Simulation summary

formula	symmetry	case	lab value	method	remark	result
monoclinic Ge5MoSi5W4	No. 8	neutral V_Ge (next to 2 Ge, 3 Si and 5 W), 30 atoms per supercell	-	rev-vdW-DF2	-	density of states within about 0.4 eV of the Fermi level 0.338 states/eV per atom
GeNbSc	-	(001) thin film, thickness ≈ 7 Å, indices referred to the ordered cell, As substituted for the outermost Sc	-	HSE06 hybrid DFT	-	calculated band gap 0.0 eV
monoclinic N2SeTi2	No. 12	-	-	r2SCAN meta-GGA	-	lattice constant a 5.910 Å; lattice constant b 3.414 Å; lattice constant c 6.363 Å; density 5.244 g/cm³; mean distance to the nearest neighbour 2.162 Å; mean distance from Ti to its 4 nearest neighbours 2.008 Å
Sc3In2Al	P4/mmm	-	-	TM	-	density of states within about 0.4 eV of the Fermi level 0.816 states/eV per atom
tetragonal Cu2LaO4	No. 88	neutral V_La, 28 atoms per supercell	-	r2SCAN meta-GGA	-	density of states within about 0.4 eV of the Fermi level 0.247 states/eV per atom; spin polarisation near the Fermi level 30.95 %; net spin moment of the cell 0.999 μB; largest spin moment on one atom 0.154 μB
orthorhombic InNi2Te	No. 57	neutral Te_In, pure-element reservoirs, 32-atom supercell	-	r2SCAN+rVV10	doubtful: it includes the strain energy of another functional's geometry	formation energy -0.3 eV
SnGe5	P21	neutral Ge vacancy (site 4 of 5), 24-atom cell, Sn-rich	-	MACE-MPA-0 (machine-learned potential)	-	formation energy 1.4 eV
PbFe2SnO6	Pmn21	(110) surface, 8.9 Å film	-	DFT (PBEsol)	not the ground state	density of states within about 0.2 eV of the Fermi level 0.448 states/eV per atom; spin polarisation near the Fermi level -66.51 %; largest spin moment on one atom 3.425 μB
ilmenite NiO3Ti	-	(11-20)-oriented surface, 7.5 Å thick film	-	HSE06 hybrid DFT	not the ground state	surface energy 1.4 J/m2
trigonal C3TaVW	No. 156	(11-20)-oriented surface, 6.1 Å thick film	-	DFT (PBEsol)	-	density of states within about 0.2 eV of the Fermi level 0.567 states/eV per atom
monoclinic HgK2Te2	No. 12	-	-	DFT (PBEsol)	-	formation energy -0.7 eV/atom
monoclinic Ge4Sn3	No. 12	-	-	DFT (PBEsol)	-	volume 28 Å³/atom
CdGeP2 chalcopyrite	-	Ta_Ge, site fraction 1/8	undoped CdGeP2 (chalcopyrite, I-42d): band gap 1.8 eV (298 K)	r2SCAN meta-GGA	doubtful	calculated widest gap near the Fermi level 0.615 eV
monoclinic Al2CaO4	No. 11	Pt_Al (site 2 of 2), Pt doping level: 6.25%	-	HSE06 hybrid DFT	-	calculated gap between filled and empty levels 2.739 eV; net spin moment of the cell 1 μB; largest spin moment on one atom 0.612 μB
Al6Co2Ni3Pt	-	(100) thin film, ~12 Å thick ({102} of the parent tetragonal lattice), outermost Co replaced by Ru	-	DFT (PBEsol)	-	net magnetic moment 0.1 μB/atom
monoclinic Cd3PbS3Se	No. 8	-	-	DFT (PBEsol)	-	shear modulus (Hill average) 12.67 GPa; Young's modulus (Hill average) 34.27 GPa; highest zone-centre vibration of the computed cell 306.6 cm⁻¹; energy of mixing from PbCd3S4 and PbCd3Se4 in the Cm structure -0.824 meV/atom; Poisson's ratio (Hill average) 0.352; longitudinal speed of sound in a polycrystal 3.115 km/s
triclinic Cu2STe2Zr	No. 2	neutral V_Te (4-fold site), pure-element reservoirs, 24-atom supercell	-	DFT (PBEsol)	-	formation energy 3.3 eV
orthorhombic Cu2GaLiS4	No. 42	-	-	DFT (PBEsol)	-	lattice constant a 7.637 Å; lattice constant b 7.644 Å; lattice constant c 9.981 Å; density 3.785 g/cm³; mean distance to the nearest neighbour 2.262 Å; mean distance from Li to its 4 nearest neighbours 2.373 Å
Nb2VO6	P42/mnm	-	-	r2SCAN meta-GGA	not the ground state	lattice constant a 4.768 Å; lattice constant c 9.062 Å
ScZn2Zr	-	(010) thin film, film thickness ~14 Å, {110}-oriented with respect to the parent cubic axes	-	DFT (PBEsol)	-	work function 4.0 eV
monoclinic PdSb5Ti10	No. 5	neutral Pd_Ti (6-fold site), 32 atoms per supercell	-	r2SCAN meta-GGA	-	density of states within about 0.4 eV of the Fermi level 0.908 states/eV per atom
SnGeSb4Te8	Pm	neutral Sb vacancy (site 3 of 4), 28-atom cell, from the pure elements	-	r2SCAN+rVV10	-	formation energy 1.0 eV
triclinic Al2Y8Zn	No. 2	La_Y (next to 2 Al, 10 Y and 1 Zn), site fraction 1/24	-	r2SCAN meta-GGA	-	substitution energy 0.1 eV
Pt5Ni	P-62m	(10-10) surface, 8.1 Å film	-	HSE06 hybrid DFT	doubtful: it includes the strain energy of another functional's geometry	surface energy 1.7 J/m2